Relaxed structures from a DFT study of CHCF adsorbed on Ir(100)

They can include metastable forms and reference structures, such as a clean host or a free molecule. Learned potentials proposed many of the starting structures, and made any amorphous part.

A slab (C2FHIr80), relaxed in rev-vdW-DF2 with the first 48 atoms held:
84
Lattice="10.9144 0 0 0 10.9144 0 0 0 22.5" pbc="T T F"
Ir 0 0 6
Ir 2.729 0 6
Ir 5.457 0 6
Ir 8.186 0 6
Ir 0 2.729 6
Ir 2.729 2.729 6
Ir 5.457 2.729 6
Ir 8.186 2.729 6
Ir 0 5.457 6
Ir 2.729 5.457 6
Ir 5.457 5.457 6
Ir 8.186 5.457 6
Ir 0 8.186 6
Ir 2.729 8.186 6
Ir 5.457 8.186 6
Ir 8.186 8.186 6
Ir 1.364 1.364 7.929
Ir 4.093 1.364 7.929
Ir 6.822 1.364 7.929
Ir 9.55 1.364 7.929
Ir 1.364 4.093 7.929
Ir 4.093 4.093 7.929
Ir 6.822 4.093 7.929
Ir 9.55 4.093 7.929
Ir 1.364 6.822 7.929
Ir 4.093 6.822 7.929
Ir 6.822 6.822 7.929
Ir 9.55 6.822 7.929
Ir 1.364 9.55 7.929
Ir 4.093 9.55 7.929
Ir 6.822 9.55 7.929
Ir 9.55 9.55 7.929
Ir 0 0 9.859
Ir 2.729 0 9.859
Ir 5.457 0 9.859
Ir 8.186 0 9.859
Ir 0 2.729 9.859
Ir 2.729 2.729 9.859
Ir 5.457 2.729 9.859
Ir 8.186 2.729 9.859
Ir 0 5.457 9.859
Ir 2.729 5.457 9.859
Ir 5.457 5.457 9.859
Ir 8.186 5.457 9.859
Ir 0 8.186 9.859
Ir 2.729 8.186 9.859
Ir 5.457 8.186 9.859
Ir 8.186 8.186 9.859
Ir 1.364 1.368 11.82
Ir 4.101 1.372 11.813
Ir 6.822 1.359 11.824
Ir 9.542 1.372 11.813
Ir 1.364 4.093 11.816
Ir 4.094 4.092 11.815
Ir 6.822 4.093 11.816
Ir 9.549 4.092 11.815
Ir 1.364 6.82 11.821
Ir 4.1 6.815 11.813
Ir 6.822 6.827 11.825
Ir 9.543 6.815 11.813
Ir 1.364 9.548 11.81
Ir 6.822 9.55 11.831
Ir 4.091 9.552 11.827
Ir 9.552 9.552 11.827
Ir 5.454 0.005 13.643
Ir 8.189 0.005 13.643
Ir 2.735 2.74 13.639
Ir 5.456 2.73 13.639
Ir 8.187 2.73 13.639
Ir 10.909 2.74 13.639
Ir 2.733 5.447 13.637
Ir 10.91 5.447 13.637
Ir 5.455 5.455 13.639
Ir 8.188 5.455 13.639
Ir 5.451 8.181 13.641
Ir 8.192 8.181 13.641
Ir 0.013 0.005 13.693
Ir 2.715 0.005 13.693
Ir 0.01 8.178 13.697
Ir 2.719 8.178 13.697
C 1.364 8.799 15.18
C 1.364 10.248 15.163
H 1.364 8.281 16.149
F 1.365 10.871 16.373

A slab (C2FHIr80), relaxed in rev-vdW-DF2 with the first 48 atoms held:
84
Lattice="10.9144 0 0 0 10.9144 0 0 0 22.5" pbc="T T F"
Ir 0 0 6
Ir 2.729 0 6
Ir 5.457 0 6
Ir 8.186 0 6
Ir 0 2.729 6
Ir 2.729 2.729 6
Ir 5.457 2.729 6
Ir 8.186 2.729 6
Ir 0 5.457 6
Ir 2.729 5.457 6
Ir 5.457 5.457 6
Ir 8.186 5.457 6
Ir 0 8.186 6
Ir 2.729 8.186 6
Ir 5.457 8.186 6
Ir 8.186 8.186 6
Ir 1.364 1.364 7.929
Ir 4.093 1.364 7.929
Ir 6.822 1.364 7.929
Ir 9.55 1.364 7.929
Ir 1.364 4.093 7.929
Ir 4.093 4.093 7.929
Ir 6.822 4.093 7.929
Ir 9.55 4.093 7.929
Ir 1.364 6.822 7.929
Ir 4.093 6.822 7.929
Ir 6.822 6.822 7.929
Ir 9.55 6.822 7.929
Ir 1.364 9.55 7.929
Ir 4.093 9.55 7.929
Ir 6.822 9.55 7.929
Ir 9.55 9.55 7.929
Ir 0 0 9.859
Ir 2.729 0 9.859
Ir 5.457 0 9.859
Ir 8.186 0 9.859
Ir 0 2.729 9.859
Ir 2.729 2.729 9.859
Ir 5.457 2.729 9.859
Ir 8.186 2.729 9.859
Ir 0 5.457 9.859
Ir 2.729 5.457 9.859
Ir 5.457 5.457 9.859
Ir 8.186 5.457 9.859
Ir 0 8.186 9.859
Ir 2.729 8.186 9.859
Ir 5.457 8.186 9.859
Ir 8.186 8.186 9.859
Ir 1.36 1.368 11.811
Ir 4.094 1.365 11.818
Ir 6.819 1.363 11.818
Ir 9.547 1.367 11.815
Ir 1.36 4.089 11.816
Ir 4.087 4.095 11.824
Ir 6.818 4.095 11.822
Ir 9.55 4.095 11.819
Ir 1.367 6.817 11.819
Ir 4.09 6.825 11.825
Ir 6.818 6.827 11.824
Ir 9.549 6.82 11.818
Ir 1.366 9.548 11.812
Ir 4.098 9.55 11.818
Ir 6.825 9.553 11.819
Ir 9.544 9.553 11.812
Ir 2.723 0.014 13.634
Ir 8.187 0.002 13.639
Ir 10.913 0.001 13.634
Ir -0.001 2.727 13.638
Ir 2.721 2.72 13.638
Ir 5.459 2.714 13.637
Ir 8.188 2.726 13.64
Ir 0.007 5.454 13.638
Ir 8.199 5.455 13.637
Ir 2.686 8.227 13.64
Ir 8.195 8.191 13.64
Ir 10.901 8.19 13.633
Ir 5.46 10.911 13.641
Ir 5.506 5.405 13.735
Ir 2.724 5.475 13.706
Ir 5.44 8.194 13.708
C 3.983 5.933 15.234
C 4.915 7.008 15.242
H 3.861 5.377 16.174
F 5.541 7.226 16.428
